{"formula": "TiSnO4", "sg": "Cmmm", "xc": "MACE-MPA-0 (machine-learned potential)", "polycrystalline shear modulus in the Voigt-Reuss-Hill approximation [GPa]": 93.83, "E_Hill [GPa]": 241.2}
{"formula": "Au3Cu3Sb2", "sg": "Pmm2", "xc": "PET-OMat-S (machine-learned potential)", "ΔEf [eV per atom]": 0.06}
{"formula": "ordered LiTa0.5Nb0.5O3", "sg": "C2", "case": "uniaxial [010] strain of +2%, laterally clamped", "xc": "PBE0@PBE", "calculated electronic band gap [eV]": 6.46}
{"formula": "Mn3SbF12", "sg": "Im-3m", "xc": "r²SCAN", "calculated k-mesh bandgap (can be wider than the actual bandgap, values under 0.1 eV given as 0) [eV]": 0.00}
{"formula": "ordered Ca0.5Sr0.5RuO3", "sg": "Amm2", "xc": "SCAN", "magnetic moment per atom [Bohr magnetons per atom]": 0.40}
{"formula": "Te3MoO12", "sg": "P4/mmm", "xc": "GGA-PBEsol", "ΔEf [eV per atom]": -1.08}
{"formula": "ordered W0.625Mo0.375", "sg": "P2", "case": "at a pressure of 16 GPa", "xc": "EAM (force field)", "volume per atom [Å3/atom]": 15.1}
{"formula": "SnPb3Se4", "sg": "Cmmm", "xc": "GFN1-xTB (tight binding)", "volume per atom [Å3/atom]": 24.9}
{"formula": "ScTiN2", "sg": "Pmmn", "case": "uniaxially strained by -1% along [010]", "xc": "PET-MAD-S 1.6 (machine-learned potential)", "strain energy [meV atom⁻¹]": 1.691, "longitudinal stress in uniaxial tension (+) or compression (−) [GPa]": -5.102}
{"formula": "lead(II) titanate", "sg": "Amm2", "case": "(001)-plane biaxial strain: +2%", "xc": "GW (G0W0 from PBE)", "calculated electronic band gap [eV]": 4.06}
{"formula": "Pb2AlTaO6", "sg": "P4/mmm", "case": "(001)-plane biaxial strain: -1%", "xc": "HSE06@PBE", "calculated minimum vertical band gap [eV]": 3.083}
{"formula": "ordered Sn0.25Si0.25Ge0.5", "sg": "P-4m2", "case": "(100)-plane biaxial strain: -0.75%", "xc": "GGA-PBE", "volume per atom [Å3/atom]": 25.4}
{"formula": "ordered Ge0.75Si0.25", "sg": "P-4m2", "xc": "r²SCAN", "volume per atom [Å3/atom]": 22.1}
{"formula": "TiSSe", "sg": "P-3m1", "xc": "DFT-LDA", "density of states N(E) averaged over approximately EF ± 0.2 eV [states/eV per atom]": 0.287}
{"formula": "ordered Sn0.5Ge0.5Se", "case": "two-dimensional crystal", "xc": "GGA-PBE", "remark": "doubtful: the k-points may have missed a band edge, or a crossing of bands", "effective mass of electrons [m0]": 1.12}
{"formula": "TaMoSe4", "case": "two-dimensional crystal, -3% in-plane uniaxial strain perpendicular to the shortest lattice vector", "xc": "PET-MAD-S 1.6 (machine-learned potential)", "remark": "without LO-TO splitting", "maximum zone-center phonon frequency (no LO-TO splitting) [cm^-1]": 321}
{"formula": "InGaO3", "sg": "Cm", "case": "(001)-plane biaxial strain: +3.6%", "xc": "GGA-PBE", "effective mass of electrons [m0]": 0.17}
{"formula": "RbFeF4", "sg": "Pmmn", "xc": "PBE+U", "ΔEf [eV per atom]": -2.85}
{"formula": "SnGe7Se8", "sg": "Cm", "xc": "GLLB-SC", "effective mass of electrons [m0]": 0.26}
{"formula": "ordered Ba0.5Ca0.5SnO3", "sg": "P4/mmm", "xc": "GGA-PBEsol", "remark": "doubtful", "directional harmonic mean hole mass ⟨1/mh*⟩⁻¹ [m0]": 0.985}
{"formula": "InGaS3", "sg": "R3c", "xc": "GGA-PBEsol", "bulk elastic modulus [GPa]": 83}
{"formula": "Mn3Fe4Ni", "sg": "C2/m", "xc": "GGA-PBEsol", "mass density [g/cm^3]": 8.467, "mean NN distance [Å]": 2.418, "a [Å]": 7.941, "b [Å]": 5.522, "unit-cell parameter c [Å]": 5.586, "conventional unit-cell parameter β [deg]": 134.3}
{"formula": "H2FeO2", "case": "sheet, +0.5% biaxial strain in its plane", "xc": "HSE", "magnetic moment per atom [Bohr magnetons per atom]": 0.80}
{"formula": "GdRu3Si2", "sg": "P6/mmm", "xc": "MACE-MPA-0 (machine-learned potential)", "ΔEf [eV per atom]": -0.68}